Compound	System	Theory	Remark	Harmonic wavenumber [cm-1]	Anharmonic wavenumber (Morse estimate) [cm-1]	Harmonic wavenumber with D in place of H [cm-1]
amorphous SiO2 with 4.1 OH per nm²	band of the symmetric C-H stretch of CH3 bonded to C (one mode per cell) at the reacting site before the step O-H* + O-Ru(EtCp)* → (O)2Ru* + EtCpH (earlier: Ru(EtCp)(dmpd) binds at O-H and loses dmpd as Hdmpd; dmpd = 2,4-dimethylpentadienyl), 1.5 nm² cell	r2SCAN+rVV10	such values missed their lab check in r2SCAN+rVV10; one small patch, and a learned potential made the glass	3019	2892	2169